Simulation summary

Within DFT-r2SCAN, Au6In3Al (space group P21/m) is found to have a mean Bader charge (Au) of -0.71 e, a mean Bader charge (In) of 0.77 e and a mean Bader charge (Al) of 1.93 e.
CsNiO₈Se₂ (space group R3̄) was studied in r2SCAN+U shifted to the HSE06 gap, where its refractive index at 589 nm (across c) equals 2.10 and its refractive index at 589 nm (along c) equals 2.08.
Al₆Cu₂Pt (space group Immm) was studied in DFT-r2SCAN (remark: metallic, and in good metals electrons carry most of the heat), where its bulk over shear modulus equals 2.08, its longitudinal sound speed equals 5.89 km/s, its transverse sound speed equals 3.19 km/s, its mean sound speed equals 3.56 km/s, its Debye temperature equals 418 K and its minimum lattice thermal conductivity equals 1.1 W/(m K).
Within r2SCAN+rVV10, RhRuTe6 (space group P-1) is found to have a density of 8.01 g/cm³.
Ca2Rh3IrAs4 (space group P-4m2) was studied in DFT-r2SCAN, where its elastic constant (C11) equals 166 GPa, its elastic constant (C12) equals 109 GPa, its elastic constant (C13) equals 116 GPa, its elastic constant (C33) equals 198 GPa, its elastic constant (C44) equals 48.2 GPa and its elastic constant (C66) equals 45.9 GPa.
C₁₆H₂₀CoO₁₀ (space group P1̄) was studied in r2SCAN+rVV10, where its mean Bader charge (Co) equals 1.44 e, its mean Bader charge (H) equals 0.29 e, its mean Bader charge (C) equals 0.33 e and its mean Bader charge (O) equals -1.24 e.
Within DFT-HSE06, Fe₂Li₃O₆Ti (space group P1̄) is found to have a sizes of the largest moments within atomic spheres (Fe) of 3.74 μB and a sizes of the largest moments within atomic spheres (O) of 0.10 μB.
Pt2CuAl (space group P4/mmm) was studied in DFT-r2SCAN, where its colour CIELAB (L*) equals 81, its colour CIELAB (a*) equals 1, its colour CIELAB (b*) equals 3 and its colour CIELAB (C*) equals 4.
Within DFT-r2SCAN, Ga₄La₃Si₄ (space group C2/m) is found to have a resistivity times mean free path along worst axis of 42.0 ×10⁻¹⁶ Ω m².
Within DFT-r2SCAN, HfMgSc₄ (space group P4/mmm) is found to have a quadrupole coupling size (Hf) of 904 MHz and a highest NQR line (Hf) of 194 MHz.
AcF₈Li₂U (space group I4̄) was studied in r2SCAN+U shifted to the HSE06 gap, where its refractive index at long wavelengths equals 1.56, its electronic permittivity equals 2.42, its refractive index at 589 nm equals 1.57, its birefringence at long wavelengths equals 0.030, its birefringence at 589 nm equals 0.038 and its Abbe number equals 39.
Within r2SCAN+rVV10, Cs₂Cu₂HfSe₄ (space group C222) is found to have a hole mass (along b) of 1.6 m_e, a hole mass (along a) of 4.1 m_e and a hole mass (along c) of 8.1 m_e.